DFT results

compound	symmetry	theory	result
YLa2Ca2	P-3m1	r²SCAN	electrons per atom (filled shells, La 5d) 2.5; band centre from the Fermi level (filled shells, La 5d) -0.88 eV; electrons per atom (filled shells, La 4f) 0.1; band centre from the Fermi level (filled shells, La 4f) -0.64 eV; electrons per atom (filled shells, Y 4d) 1.8; band centre from the Fermi level (filled shells, Y 4d) -0.87 eV
C16H18Cl2N2Pd	P-1	r2SCAN+rVV10 shifted to the HSE06 gap	refractive index at long wavelengths 1.84; electronic permittivity 3.37; refractive index at 589 nm 1.90; birefringence at long wavelengths 0.295; birefringence at 589 nm 0.357; Abbe number 16
Ni3Pd	I4/mmm	r²SCAN	nearest neighbours (Ni–Ni) 2.55 Å; nearest neighbours (Ni–Pd) 2.55 Å
C3H7NS	P2_12_12_1	r2SCAN+SOC	valence spin splitting 0.00 meV; conduction spin splitting 1 meV
KGe2Cl5	I4/mcm	r2SCAN+rVV10	band centre from the valence band top (filled shells, Cl 3p) -2.16 eV
In3ZnPd4Sr2	P-4m2	r²SCAN	states at the Fermi level per eV per atom of its element (Sr 4d) 0.44; states at the Fermi level per eV per atom of its element (Pd 4d) 0.20; states at the Fermi level per eV per atom of its element (Zn 3d) 0.006; states at the Fermi level per eV per atom of its element (In 5s) 0.070; states at the Fermi level per eV per atom of its element (In 5p) 0.67
BiAg2RbBr6	R3	r2SCAN+rVV10	mean Bader basin volume (Rb) 28.9 Å³; mean Bader basin volume (Ag) 20.5 Å³; mean Bader basin volume (Bi) 22.9 Å³; mean Bader basin volume (Br) 37.0 Å³
ordered TlBa0.5Ca0.5Cl3	P2_1/c	r2SCAN+rVV10	nearest neighbours (Ca–Cl) 2.72 Å; nearest neighbours (Ba–Cl) 3.03 Å; nearest neighbours (Tl–Cl) 3.06 Å